DFT results

r2SCAN+rVV10 predicts that (NO2)PF6 (Cmmm) has an E_f of -1.99 eV/atom.
r2SCAN+U predicts that SrZn2MnF8 (I-4) has an E_f of -3.06 eV/atom.
DFT-r2SCAN predicts that MgZr2Co2 (Immm) has an E_f of -0.11 eV/atom.
DFT-r2SCAN predicts that Cs4AmF10 (C2/m) has an E_f of -2.88 eV/atom.
DFT-r2SCAN gives Ca6Rh2Sn (Immm) an E_f of -0.46 eV/atom.
DFT-r2SCAN predicts that Rb2SrPu3O12 (P-1) has an E_f of -2.60 eV/atom.
DFT-r2SCAN gives YRu4Si2 (P4_2/mnm) an E_f of -0.64 eV/atom.
DFT-r2SCAN predicts that VRh4Zn3 (Pmmm) has an E_f of -0.50 eV/atom.
DFT-r2SCAN gives YAuGa3 (I4mm) an E_f of -0.61 eV/atom.
DFT-r2SCAN predicts that Pr2Ni3Ge5 (Ibam) has an E_f of -0.67 eV/atom.
DFT-r2SCAN gives TaIr4Al3 (P4/mmm) an E_f of -0.98 eV/atom.
DFT-r2SCAN gives La2CuIn8 (P4/mmm) an E_f of -0.44 eV/atom.
DFT-r2SCAN gives Ac2O2S (P-3m1) an E_f of -3.41 eV/atom.
r2SCAN+rVV10 predicts that K2NaScI6 (R3) has an E_f of -1.52 eV/atom.
DFT-r2SCAN predicts that Nb2AuAl (I4/mmm) has an E_f of -0.36 eV/atom.
DFT-r2SCAN gives Ba4SrAu (P2_1/m) an E_f of -0.26 eV/atom.
DFT-r2SCAN predicts that Ca3P4 (Fdd2) has an E_f of -1.13 eV/atom.
r2SCAN+rVV10 predicts that CsAgHfBr6 (P-31c) has an E_f of -1.42 eV/atom.
DFT-r2SCAN predicts that NaCu4Sb2 (R-3m) has an E_f of -0.12 eV/atom.
r2SCAN+rVV10 gives Ba3Ag2Te4 (C2/m) an E_f of -1.42 eV/atom.
r2SCAN+U predicts that Ra4YMn3O12 (R-3m) has an E_f of -2.65 eV/atom.
r2SCAN+U gives Sr2ZrVO6 (P-1) an E_f of -3.29 eV/atom.
DFT-r2SCAN predicts that La9Sn3C2 (P-3m1) has an E_f of -0.60 eV/atom.
DFT-r2SCAN predicts that Ti6RuSn2 (P-62m) has an E_f of -0.36 eV/atom.